{"compound": "TiMo2AlC2 MAX phase", "method": "PET-OMAD-S (machine-learned potential)", "average volume per atom [A^3/atom]": 11.9}